Calculated properties

Calculations on BaMoF6 (R-3) with r2SCAN yield a volume of 23.5 Å³/atom. With PBEsol+DMFT, we obtain for Y4FeRuCo2 (No. 6) a largest lasting moment of a d shell in the paramagnet of 0.942 μB, a largest instantaneous moment of a d shell of 1.992 μB and a mass enhancement of the quasiparticles of 1.691. With SevenNet-l3i5 (machine-learned potential), we obtain for Ru2VO6 (No. 113) a volume of 10.7 Å³/atom. Calculations on BaCu2Ga5 (Immm) with r2SCAN yield an elastic Debye temperature of 300.9 K. Calculations on hcp Fe (P63/mmc) (+3% uniaxial strain along [1-100]) with HSEsol yield a density of states within about 0.2 eV of the Fermi level of 0.807 states/eV per atom, a mean Fermi velocity of 5.215 10⁵ m/s, an energy relative to the unstrained cell of 15.76 meV/atom and a uniaxial stress, positive in tension of 17.01 GPa. Calculations on Al9Tl3N2 (P-3m1) with PBEsol+SOC yield a volume of 18.0 Å³/atom. With RPA@r2SCAN, we obtain for HfPtO4 (Cmmm) (started as Cmmm) a formation energy of -2.10 eV/atom. With LDA, we obtain for K2AgLaCl6 (No. 225) a volume of 29.8 Å³/atom. With PBEsol, we obtain for ordered Zn0.2Hg0.8S (No. 156) a volume of 24.2 Å³/atom. Calculations on C14H8CuP6O2 (No. 2) (P = 3 GPa) with LDA yield a theoretical band gap of 0.00 eV. Calculations on AgPdSn (No. 216) with PET-OMat-S (machine-learned potential) yield a shear modulus (Hill average) of 6.32 GPa, a Young's modulus (Hill average) of 18.50 GPa, an elastic constant C11 of 92.17 GPa, an elastic constant C12 of 78.20 GPa, an elastic constant C44 of 5.92 GPa and a Poisson's ratio (Hill average) of 0.463. Calculations on Kr (krypton) (No. 225) with HSEsol (remark: doubtful: the result may owe much to the strain of another method's geometry) yield a hole mass (harmonic mean over directions) of 2.826 m_e.